MgCdZnSe$_{3}$ (P3m1)
functional: rSCAN
mean electron effective mass: 0.13 electron masses

In$_{5}$PAs$_{3}$Sb (Imm2)
functional: HSEsol
remark: doubtful: the gap is so narrow that the bands may be inverted
mean electron effective mass: 0.02 electron masses

Zn$_{2}$GaPN$_{4}$ (I-4)
functional: HSE06
mean electron effective mass: 0.31 electron masses

ScSeCl (Pmmn)
functional: HSE06+D3
mean electron effective mass: 2.22 electron masses

KNaCa$_{2}$Br$_{6}$ (R3)
functional: mTASK
remark: doubtful
mean electron effective mass: 2.13 electron masses

Ba2PbCaSe3S (P1)
functional: PBEsol
mean electron effective mass: 0.45 electron masses

TiMn$_{2}$O$_{6}$ (P-31m)
functional: PBEsol
remark: not the ground state; doubtful
mean electron effective mass: 2.63 electron masses

Nb$_{3}$VO$_{10}$ (Pm)
functional: r2SCAN+rVV10
mean electron effective mass: 2.13 electron masses

BaCa$_{3}$Zr$_{2}$Ti$_{2}$O$_{12}$ (R3m)
functional: PBEsol
mean electron effective mass: 1.05 electron masses

Ca$_{2}$CdI$_{6}$ (C2/m)
functional: r2SCAN+D3(BJ)-ATM
remark: doubtful
mean electron effective mass: 0.42 electron masses

Cs$_{2}$CaI$_{3}$Cl (Immm)
functional: WC
mean electron effective mass: 0.71 electron masses

SnSSe (P6$_{3}$mc), 2D sheet, 3 layers
functional: LDA
mean electron effective mass: 0.32 electron masses